DFT results

compound  symmetry  system  method  remark  result
Pd3Rh2  -  (0001) film, about 11 Å thick ({111} on the underlying cubic axes), with Ru for the outermost Rh  HISS  -  work function 5.6 eV
C14 Laves phase Co2Ta  -  Co-site Zn (site 1 of 2), 1 in 24  DFT-r2SCAN  -  lattice constant a 4.786 Å; lattice constant c 7.803 Å; mean distance from the doped site to its 6 nearest neighbours 2.435 Å; change in volume per atom 0.580 %
AgAu4Ba2Zn3  C222  -  DFT-r2SCAN  -  density of states within about 0.4 eV of the Fermi level 0.393 states/eV per atom
AsIn4P2Sb  P3m1  In-site Ga (next to 3 P and 1 Sb), 1 in 16  r2SCAN0  doubtful: the k-mesh, or the interpolation on it, may be too coarse  calculated widest gap near the Fermi level 0.939 eV; calculated gap between filled and empty levels 0.939 eV